With r²SCAN, we obtain for a Zn atom (neighbours O at 1.91, 1.93, 2.03 and 2.04 Å; nearest metal Zn at 2.92 Å) in amorphous gallium zinc oxide with an atomic Ga:Zn ratio of 1:2 (pristine, quenched model 3) (remark: not checked against measurements; a learned potential made the glass) an initial-state ΔBE(Zn 1s) vs. the Zn mean in the defect-free film of -0.05 eV.
With r²SCAN, we obtain for a Zn atom (bonded to 4 O; 3.34 Å from the defect) at an O vacancy holding two H (charge 0; as two H on metals; the missing O was bonded to 2 In and 2 Zn; nearest metals Zn at 1.9 Å, In at 2.4 Å, Zn at 2.6 Å, In at 2.8 Å and Zn at 3.0 Å) in amorphous indium zinc oxide with an atomic In:Zn ratio of 1:2 (remark: not checked against measurements; a learned potential made the glass; with the core hole its sign may differ) an initial-state ΔBE(Zn 1s) vs. the Zn mean in the defect-free film of -0.07 eV and an initial-state contribution to the Zn 1s binding energy shift, referenced to the same atom with no defect present of -0.05 eV.
Calculations on a Zn atom (bonded to 5 O; to 4 O without the defect; 2.64 Å from the defect) at interstitial H (charge -1; as a hydroxyl; nearest metals Zn at 2.3 Å, Zn at 2.4 Å, Zn at 2.6 Å, Ga at 2.6 Å and Zn at 2.6 Å) in amorphous Ga-Zn oxide (Ga:Zn = 1:5) with r²SCAN (remark: not checked against measurements; a learned potential made the glass; metals trap two of the electrons, and in HSE06 such forms are almost never as stable as charge +1; includes a lasting rearrangement of the glass; without the cell's charged background, about 0.2 eV higher per unit of positive charge; with the core hole its sign may differ) yield an initial-state ΔBE(Zn 1s) vs. the Zn mean in the defect-free film of -0.31 eV and an initial-state contribution to the Zn 1s binding energy shift, referenced to the same atom with no defect present of -0.83 eV.
Calculations on a Zn atom (bonded to 4 O; to 5 O without the defect; 2.34 Å from the defect) at an O vacancy holding one H (charge +1; as H on metal; the missing O was bonded to 3 In and 1 Zn; nearest metals In at 2.0 Å, Zn at 2.3 Å, In at 2.4 Å, In at 2.5 Å and Zn at 2.8 Å) in a-In–Ga–Zn–O with cation ratio In:Ga:Zn = 2:1:3 with r²SCAN (remark: not checked against measurements; a learned potential made the glass; without the cell's charged background, about 0.2 eV higher per unit of positive charge; with the core hole its sign may differ) yield an initial-state ΔBE(Zn 1s) vs. the Zn mean in the defect-free film of 0.25 eV and an initial-state contribution to the Zn 1s binding energy shift, referenced to the same atom with no defect present of 0.46 eV.
With r²SCAN, we obtain for a Zn atom (bonded to 4 O; to 5 O without the defect; 3.75 Å from the defect) at an O vacancy with one H 4.0 Å away (charge -1; as H on metal; the missing O was bonded to 4 Zn; the metals nearest to the vacant site are In at 1.9 Å, Zn at 2.0 Å, Zn at 2.0 Å, Zn at 2.0 Å and In at 3.2 Å) in amorphous indium zinc oxide with an atomic In:Zn ratio of 1:5 (remark: not checked against measurements; a learned potential made the glass; it may ionize in a larger cell; metals trap two of the electrons, and in HSE06 such forms are almost never as stable as charge +1; without the cell's charged background, about 0.2 eV higher per unit of positive charge; with the core hole its sign may differ) an initial-state ΔBE(Zn 1s) vs. the Zn mean in the defect-free film of -0.09 eV and an initial-state contribution to the Zn 1s binding energy shift, referenced to the same atom with no defect present of 0.49 eV.
With r²SCAN, we obtain for a Zn atom (bonded to 4 O; 3.52 Å from the defect) (the higher in shift of 2 such) at interstitial H (charge -1; as a hydroxyl; nearest metals Zn at 2.2 Å, Zn at 2.4 Å, Zn at 2.5 Å, Zn at 2.5 Å and Zn at 2.6 Å) in amorphous indium zinc oxide with an atomic In:Zn ratio of 1:3 (remark: not checked against measurements; a learned potential made the glass; it may ionize in a larger cell; metals trap two of the electrons, and in HSE06 such forms are almost never as stable as charge +1; without the cell's charged background, about 0.2 eV higher per unit of positive charge; with the core hole its sign may differ) an initial-state ΔBE(Zn 1s) vs. the Zn mean in the defect-free film of 0.21 eV and an initial-state contribution to the Zn 1s binding energy shift, referenced to the same atom with no defect present of -0.32 eV.